* AlSiP (space group P3m1), Se on P's site, site 1b at 1/3 2/3 0.09, in the growth that favours it most: r2SCAN with HSE06 band edges ΔEf(q = +1) with the Fermi energy at the VBM -0.72 eV, ΔEf(q = 0) with the Fermi energy at the VBM 0.89 eV
* orthorhombic Au2(SeO3)2(SeO4) (space group Cmc21), H at an interstitial site (H(i)), in equilibrium with the competing phases the host would decompose into: r2SCAN+rVV10 with HSE06 band edges (remark: further charges may be stable) ΔEf(q = +1) with the Fermi energy at the VBM -1.22 eV